Simulation summary

Calculations on Sn at the Σ3 (111)[1-10] symmetric tilt grain boundary in bcc Mo (one solute atom per 0.69 nm²) with RPBE (remark: the same calculation in r2SCAN missed its lab check) yield a ΔE_seg for the most stable segregation site, bulk Mo substitutional reference (negative = attractive) of -1.04 eV.